| formula | functional | result |
|---|---|---|
| rhombohedral KNdTe₂(101̄4)/half-Heusler DyNiSb(110) junction | r2SCAN+rVV10 | ideal work of separation (W_sep) 0.955 J m⁻²; d_min (film–substrate) 2.60 angstrom; interface dipole -0.469 eV |
| hexagonal WN(101̄0)/hexagonal AuSn(101̄0) junction | r2SCAN+rVV10 | ideal work of separation (W_sep) 0.777 J m⁻²; d_min (film–substrate) 2.24 angstrom; contact potential difference (CPD) 0.771 eV |